First-principles data

According to r2SCAN, tetragonal Ag3 Sc2 (I4/mmm) has a spin polarization of the current (negative for minority spin) of 0.00 %, a smallest principal value of the plasma frequency tensor of 4.09 eV, a free-carrier plasma frequency along the direction where it is highest of 4.30 eV, a resistivity × mean free path (ρλ) of 13.3 10⁻¹⁶ Ω m², a ρ_0λ along the optimal transport axis of 13.3 10⁻¹⁶ Ω m² and a resistivity–mean free path product along the least favorable axis of 13.4 10⁻¹⁶ Ω m². According to Boltzmann equation in r2SCAN, orthorhombic Mg2 N3 V1 (Cmc21) has an off-diagonal share of the lattice thermal conductivity at 300 K from r2SCAN Boltzmann transport of 0.99 %, a κ_L,max/κ_L,min at 300 K (r2SCAN, BTE) of 1.24, a smallest principal value of the lattice thermal conductivity tensor at 300 K calculated with the r²SCAN functional of 30.3 W/m·K, a mean relative spectral width of the phonon modes at 300 K from Boltzmann transport theory at the r²SCAN level of 0.78 % and an orientation-averaged phonon thermal conductivity at 300 K from r²SCAN Boltzmann transport calculations of 34.82 W/m·K. According to r2SCAN, monoclinic Ca4 Fe3 O24 Si8 Zn1 (P2) has a volumetric mass density of 3.71 g cm⁻³, a ΔE vs. competing phases of 26 meV/atom and an energy of cohesion of 6.05 eV atom⁻¹. According to derived from AMSET without the carriers' screening of phonons (r2SCAN's bands fitted to HSE06's, with spin-orbit coupling), and from the phonons' Boltzmann equation (r2SCAN+rVV10), orthorhombic Ga1 S6 Y3 (Cmc21) has a peak n-type ZT at 900 K with the lattice thermal conductivity scaled from 300 K of 0.383. According to G0W0's levels and their symmetry (from r2SCAN, with HSE06's spin-orbit coupling), tetragonal As4 Be1 Si2 Zn1 (I-4) (start: r²SCAN) has a G₀W₀ margin of the topological class of 1.89 eV and a signed inversion gap at the G0W0 level (negative when bands are inverted) of 1.89 eV. According to HSE06, orthorhombic lead pyroantimonate (Ima2) has a lattice thermal conductivity along the a axis at 300 K from the Boltzmann transport equation with HSE06 of 1.94 W/m·K, a BTE-calculated LTC along the b axis at 300 K using HSE06 of 1.54 W/m·K, a lattice thermal conductivity along the c axis at 300 K (BTE, HSE06) of 1.63 W/m·K, a Λ_50 at 300 K (phonon BTE, HSE06) of 3.2 nm, a κ_L,avg (300 K, isotopically pure, BTE, HSE06) of 1.70 W/m·K and a relative weight of the four-phonon channel in the scattering of phonons that carry heat, from HSE06-based Boltzmann transport at 300 K of 16.0 %. According to phonons alone in PBEsol, with the spins held in order, at 300 K, orthorhombic Co1 Mn1 P1 (Pnma) has an electronic mean free path ℓ (300 K, phonon scattering only) of 6.43 nm and an intrinsic (phonon-limited) resistivity ρ at 300 K of 56.16 uOhm cm. According to HSE06, Cd2ZnTe2S (Cmc21) has a calculated bandgap of 1.95 eV. At the r2SCAN+rVV10 level, TlHfSe2 (R-3m) shows a volumetric mass density of 8.64 g cm⁻³, an energy of cohesion of 4.74 eV atom⁻¹ and a total DOS at the Fermi energy of 0.51 per eV per atom. According to PET-OMat, anharmonic (SCPH), on a structure that the potential relaxed and DFT didn't, orthorhombic Ca4 Cu3 Mn2 O4 S4 (Ibam) (temperature: 600) has a lowest static phonon frequency in the supercell at 600 K (SCPH, machine-learned potential) of -88 1/cm, a SCPH static frequency of the lowest cell-doubling phonon at 600 K with an MLIP of -88 1/cm, a static frequency of the lowest Γ-point optical phonon at 600 K from SCPH with a machine-learned potential of -87 1/cm, an anharmonicity score σ^A with quantum zero-point fluctuations at 600 K from SCPH using an MLIP of 0.48, an equilibrium volume at 600 K (SCPH, MLIP) of 15.93 Å3/atom and a MLIP-based SCPH anharmonicity σ at T = 600 K excluding zero-point fluctuations of 0.49. According to r2SCAN, a (001)-oriented monoclinic Ca2 N8 Si5 surface (Cc) (remark: may be polar) has a surface energy σ of 2.20 J/m^2. At the r2SCAN level, kesterite Ag2ZnGeS4 (I-4) shows a lattice thermal conductivity along the most conductive direction at 300 K (BTE, r2SCAN) of 0.77 W/m·K. At the Meep, on r2SCAN level, Hf2GaSb3 (P-4m2) shows an extinction ratio of the wire grid at 365 nm of 46.2 dB and a TM transmittance of the wire-grid polarizer at 365 nm of 61 %. According to perturbation theory (r2SCAN), tetragonal Cd4 S3 Te1 (I-42m) (temperature: 300, bands: hse06, carriers: electrons, doping: 19) has a high-frequency dielectric constant used as input to AMSET of 6.1. According to Boltzmann equation in r2SCAN+rVV10, tetragonal Ag1 As1 In2 Se2 (I-4m2) has an off-diagonal share of the lattice thermal conductivity at 300 K from r2SCAN Boltzmann transport of 7.30 % and a mean relative spectral width of the phonon modes at 300 K from Boltzmann transport theory at the r²SCAN level of 4.67 %. At the r2SCAN level, a (211)-oriented A15 V3Sb surface shows a surface energy σ of 2.16 J/m^2. At the r2SCAN level, monoclinic F7 Hf1 Pr1 (P21) shows an E_f of -4.21 eV atom⁻¹. According to r2SCAN, the (101) surface of beta-ZrSi (Cmcm) has a WF of 4.13 eV. At the self-consistent phonons (a learned potential corrected by r2SCAN, on DFT's structure as the potential relaxed it when warm) level, orthorhombic Ba1 O3 Zn2 (Cmc21) (temperature: 300) shows a static ω_min in the supercell (SCPH, r2SCAN-corrected ML potential, T = 300 K) of -14 1/cm, a SCPH static frequency of the lowest cell-doubling phonon at 300 K with an r2SCAN-corrected MLIP of -14 1/cm, a static ω(Γ) of the lowest optical branch at T = 300 K (SCPH, ML potential corrected to r2SCAN) of 63 1/cm, a σ^A (300 K, SCPH, r²SCAN-corrected MLIP, incl. zero-point motion) of 0.28, a volume at 300 K from SCPH with an r2SCAN-corrected machine-learned potential of 15.01 Å3/atom and a σ^A (300 K, SCPH, r2SCAN-corrected MLIP, no zero-point motion) of 0.27. According to G0W0 with spin-orbit coupling, HgCdSeS (R3m) has a calculated bandgap of 0.59 eV. According to r2SCAN, tetragonal Ag1 Cu1 Si1 Te4 Zn1 (I-4) has a volumetric mass density of 5.70 g cm⁻³, a ΔE vs. competing phases of 26 meV/atom and an energy of cohesion of 2.96 eV atom⁻¹. At the Boltzmann equation in PET-MAD, on a structure that the potential relaxed and DFT didn't level, rhombohedral Ca4 Cd1 O5 (R-3m) (temperature: 300) shows an average phonon thermal conductivity at 300 K from Boltzmann transport with an ML potential of 7.71 W/m·K, a phonon thermal conductivity in the direction of highest conductivity at 300 K from Boltzmann transport calculations with an ML potential of 9.53 W/m·K, a phonon thermal conductivity κ_ph in the direction where it is lowest, from the Boltzmann equation with an ML potential at 300 K of 4.08 W/m·K, a max/min LTC anisotropy at 300 K (MLIP-BTE) of 2.33, a MLIP-BTE average κ_lat at 300 K with no isotope scattering of 7.89 W/m·K and an average phonon linewidth as a percentage of frequency at 300 K from a BTE calculation with a machine learning potential (MLP) of 2.20 %. At the r2SCAN level, cubic Hf4 Ir1 Os3 (Im-3m) shows a calculated bandgap of 0.00 eV. At the r2SCAN level, tetragonal Al3 Mg1 Na1 (I-4m2) shows a calculated bandgap of 0.00 eV.